Simulation summary

Compound  System  Functional  E_form [eV]
PtSnS2Se2  V_Sn⁰ in a sheet, 36-atom cell, from the pure elements  DFT-r2SCAN  3.5